Computed values

- fcc Ni, substitutional Al: RPBE (remark: this method missed its lab check) isotropic principal value of the elastic dipole (positive if it expands the crystal) 1.9 eV